DFT results

rock salt magnesium oxide, technetium atom occupying a magnesium lattice site (Tc_Mg), charge +3, spin 1, about D4h symmetry, nucleus: O with 1 Tc at 1.93 Å and 5 Mg at 2.18 to 2.36 Å, 1.93 Å from the atom with the most spin, mean of 4 alike / PBEsol on HSE06 geometries / isotropic ¹⁷O hyperfine constant A_iso: -0.26 MHz / anisotropic part b of the ¹⁷O hyperfine interaction (A∥ = a_iso + 2b): -6.44 MHz / nuclear quadrupole coupling constant of ¹⁷O: 2.26 MHz / spin density integrated over the atom's Voronoi cell: 0.067 electrons
zircon-type hafnium silicate, nitrogen atom occupying an oxygen lattice site paired with a silicon-on-hafnium antisite defect (N_O–Si_Hf), charge 0, spin 1/2, about Cs symmetry, nucleus: O with 1 Si at 1.63 Å and 2 Hf at 2.11 to 2.27 Å, 2.92 Å from the atom with the most spin, mean of 2 alike / DFT-HSE06 / isotropic ¹⁷O hyperfine constant A_iso: -4.58 MHz / anisotropic part b of the ¹⁷O hyperfine interaction (A∥ = a_iso + 2b): -2.58 MHz / spin density integrated over the atom's Voronoi cell: 0.014 electrons / s-projected spin magnetization within the atom's PAW sphere: 0.001 electrons / Np↑ − Np↓ in the atom's PAW sphere: 0.011 electrons
monoclinic ZrO2 (space group P21/c), Ge on Zr's site next to a vacancy of O, charge +1, spin 1/2, on the O site with 3 Zr at a mean 2.09 Å, about C1 symmetry, nucleus: O with 1 Ge at 1.87 Å and 3 Zr at 2.19 to 2.34 Å, 1.87 Å from the atom with the most spin / r2SCAN on HSE06 geometries (remark: this charge is never the stable one; in a test radical the isotropic part was over 25% off the all-electron value) / isotropic ¹⁷O hyperfine constant A_iso: -10.5 MHz / anisotropic part b of the ¹⁷O hyperfine interaction (A∥ = a_iso + 2b): -3.98 MHz
cubic yttrium oxide, silicon atom occupying an yttrium lattice site paired with an oxygen-site vacancy (Si_Y–V_O), charge 0, spin 1/2, on the Y site with 6 O at a mean 2.28 Å, about C1 symmetry, nucleus: O with 4 Y at 2.24 to 2.31 Å, 3.48 Å from the atom with the most spin / PBEsol on HSE06 geometries (remark: this charge is never the stable one) / isotropic ¹⁷O hyperfine constant A_iso: -8.57 MHz / anisotropic part b of the ¹⁷O hyperfine interaction (A∥ = a_iso + 2b): -2.67 MHz / nuclear quadrupole coupling constant of ¹⁷O: -0.75 MHz / spin density integrated over the atom's Voronoi cell: 0.034 electrons
ordered Hf0.5Zr0.5O2 (space group Pc, no. 7), lanthanum atom occupying a hafnium lattice site paired with a nitrogen atom occupying an oxygen lattice site (La_Hf–N_O), polar orthorhombic phase, Hf and Zr in alternate (001) planes, charge +1, spin 1/2, on the O site with 2 Hf and 2 Zr at a mean 2.19 Å, about C1 symmetry, nucleus: O with 1 N at 1.36 Å, 1 Hf at 2.27 Å and 2 Zr at 2.35 to 2.38 Å, 1.36 Å from the atom with the most spin / DFT-HSE06 (remark: this charge is never the stable one) / isotropic ¹⁷O hyperfine constant A_iso: -24.6 MHz / anisotropic part b of the ¹⁷O hyperfine interaction (A∥ = a_iso + 2b): -39.5 MHz / nuclear quadrupole coupling constant of ¹⁷O: -11.0 MHz / η: 0.20 / spin density integrated over the atom's Voronoi cell: 0.221 electrons / s-projected spin magnetization within the atom's PAW sphere: 0.004 electrons
alpha-Al2O3 (space group R-3c), Ga on Al's site next to a vacancy of O, charge +1, spin 1/2, about C1 symmetry, nucleus: O with 3 Al at 1.84 to 1.97 Å and 1 Ga at 1.90 Å, 1.9 Å from the atom with the most spin / PBEsol on HSE06 geometries (remark: this charge is never the stable one) / isotropic ¹⁷O hyperfine constant A_iso: -17.9 MHz / anisotropic part b of the ¹⁷O hyperfine interaction (A∥ = a_iso + 2b): -5.66 MHz / nuclear quadrupole coupling constant of ¹⁷O: 2.83 MHz / spin density integrated over the atom's Voronoi cell: 0.035 electrons
monoclinic gallium oxide, aluminum atom occupying a gallium lattice site paired with a zinc atom occupying a gallium lattice site (Al_Ga–Zn_Ga), charge 0, spin 1/2, on the Ga site with 4 O at a mean 1.84 Å and the Ga site with 6 O at a mean 2.00 Å, about C1 symmetry, nucleus: O with 3 Ga at 1.86 to 2.00 Å, 2.45 Å from the atom with the most spin / DD-PBE0 on HSE06 geometries / isotropic ¹⁷O hyperfine constant A_iso: -42.1 MHz / anisotropic part b of the ¹⁷O hyperfine interaction (A∥ = a_iso + 2b): -31.7 MHz / nuclear quadrupole coupling constant of ¹⁷O: 2.16 MHz / spin density integrated over the atom's Voronoi cell: 0.184 electrons
monoclinic hafnium oxide, niobium atom occupying a hafnium lattice site paired with an oxygen-site vacancy (Nb_Hf–V_O), charge -2, spin 1/2, on the O site with 4 Hf at a mean 2.20 Å, about C1 symmetry, nucleus: O with 3 Hf at 2.03 to 2.15 Å, 3.5 Å from the atom with the most spin / DFT-HSE06 / isotropic ¹⁷O hyperfine constant A_iso: -7.90 MHz / anisotropic part b of the ¹⁷O hyperfine interaction (A∥ = a_iso + 2b): -2.96 MHz / nuclear quadrupole coupling constant of ¹⁷O: 0.97 MHz / η: 0.88 / spin density integrated over the atom's Voronoi cell: 0.028 electrons / s-projected spin magnetization within the atom's PAW sphere: 0.001 electrons
A-lanthanum oxide, zinc atom occupying a lanthanum lattice site (Zn_La), charge +1, spin 1, about Cs symmetry, nucleus: O with 5 La at 2.70 to 2.78 Å and 4 O at 2.95 to 3.11 Å, with the most spin, mean of 2 alike / DD-PBE0 on HSE06 geometries (remark: a lower, rearranged state exists) / isotropic ¹⁷O hyperfine constant A_iso: -19.1 MHz / anisotropic part b of the ¹⁷O hyperfine interaction (A∥ = a_iso + 2b): -62.2 MHz / nuclear quadrupole coupling constant of ¹⁷O: -15.7 MHz / spin density integrated over the atom's Voronoi cell: 0.877 electrons
zircon (ZrSiO4), hydrogen interstitial paired with a hydrogen interstitial (H_i–H_i), charge +1, spin 1/2, about C1 symmetry, nucleus: O with 1 Si at 1.62 Å and 2 Zr at 2.22 to 2.25 Å, 2.25 Å from the atom with the most spin / DFT-HSE06 (remark: this charge is never the stable one) / isotropic ¹⁷O hyperfine constant A_iso: 5.22 MHz / anisotropic part b of the ¹⁷O hyperfine interaction (A∥ = a_iso + 2b): -1.75 MHz / nuclear quadrupole coupling constant of ¹⁷O: 2.98 MHz / η: 0.88 / spin density integrated over the atom's Voronoi cell: 0.033 electrons / s-projected spin magnetization within the atom's PAW sphere: -0.001 electrons
quartz (silica) (space group P3_221, no. 154), germanium atom occupying a silicon lattice site paired with a tin atom occupying a silicon lattice site (Ge_Si–Sn_Si), charge -1, spin 1/2, about C1 symmetry, nucleus: O with 1 Si at 1.58 Å and 1 Sn at 1.98 Å, 1.98 Å from the atom with the most spin / r2SCAN on HSE06 geometries (remark: a lower, rearranged state exists; in a test radical the isotropic part was over 25% off the all-electron value) / isotropic ¹⁷O hyperfine constant A_iso: -40.5 MHz / anisotropic part b of the ¹⁷O hyperfine interaction (A∥ = a_iso + 2b): -2.99 MHz